DFT results

formula & space group & functional & formation energy [eV per atom] \\
\hline
YScTe3 & P21/m & HSE06 hybrid DFT & -1.55 \\
Nb8MnReMo2 intermetallic & #12 & DFT (PBEsol) & -0.13 \\